Computed values

LDA+U gives CaHfV2O8 (I-4m2) a mean electron effective mass of 0.99 m_e.

r2SCAN gives SrCaNI (R-3m) a mean electron effective mass of 0.53 m_e.

HSE06 gives CuHg2GaTe4 (I-4) a mean electron effective mass of 0.04 m_e.

PBEsol predicts that KTiO3 (C2/m) has a mean electron effective mass of 1.20 m_e.

r2SCAN+D3(BJ) gives HfGe5N8 (I-4) a mean electron effective mass of 0.24 m_e.

PBEsol predicts that Al4InP4Sb (I-4) (remark: doubtful) has a mean electron effective mass of 0.33 m_e.

PBEsol+U gives BaFeAsO6 (P312) (remark: not the ground state) a mean electron effective mass of 1.26 m_e.

PBEsol gives La5Lu3O12 (Pm) a mean electron effective mass of 0.78 m_e.

vdW-DF2 predicts that SrMgO4 (C2) has a mean electron effective mass of 1.35 m_e.

TASK predicts that MgHgO2 (R-3m) has a mean electron effective mass of 0.56 m_e.

HSE06 gives MgLa2ZrO6 (R3) a mean electron effective mass of 1.75 m_e.

r2SCAN predicts that CsRb2WO3F3 (R3) has a mean electron effective mass of 3.03 m_e.

r2SCAN predicts that CaB2O4 (Cccm) has a mean electron effective mass of 1.20 m_e.

PBEsol predicts that MgInGaTe4 (I-4) (remark: doubtful) has a mean electron effective mass of 0.13 m_e.

WC gives MgZnSnO4 (Imma) a mean electron effective mass of 0.24 m_e.

OFR2 gives CdMn2ZrO6 (R3) a mean electron effective mass of 3.10 m_e.

r2SCAN predicts that Cs3Au2I (Immm) has a mean electron effective mass of 0.51 m_e.

r2SCAN predicts that ordered ZnS0.75Te0.25 (I-42m) has a mean electron effective mass of 0.18 m_e.

AM05 predicts that CaMgSe2 (R-3m) has a mean electron effective mass of 0.41 m_e.

r2SCAN predicts that SrMg5Bi4 (P-3m1) has a mean electron effective mass of 0.27 m_e.

MS2 predicts that ordered Mg0.5Zn0.5Se (Pmma) has a mean electron effective mass of 0.15 m_e.

r2SCAN+D3(BJ)-ATM gives NaBaSF (P4/nmm) a mean electron effective mass of 0.42 m_e.

r2SCAN predicts that Ca2MgTe3 (P-3m1) has a mean electron effective mass of 0.39 m_e.

PBEsol predicts that BaCuSbSe3 (P2_1/m) has a mean electron effective mass of 0.25 m_e.

PBEsol predicts that MgZn4S4Te (P1) has a mean electron effective mass of 0.16 m_e.

r2SCAN gives LuIn3C6N12 (R3) a mean electron effective mass of 0.93 m_e.

GFN1-xTB (tight binding) predicts that SnSi5C6 (P3m1) has a mean electron effective mass of 0.83 m_e.

rSCAN gives Ag2In2TeSe3 (C2) a mean electron effective mass of 0.06 m_e.

WC gives LiTaOsGe (F-43m) a mean electron effective mass of 0.36 m_e.

r2SCAN+rVV10 predicts that In2PbF4 (I4/mmm) has a mean electron effective mass of 0.29 m_e.

HSE12s predicts that PbCd3S2Te2 (P3m1) has a mean electron effective mass of 0.24 m_e.

r2SCAN predicts that Mg2Y2Cu2AsP3 (Cm) (remark: doubtful) has a mean electron effective mass of 0.50 m_e.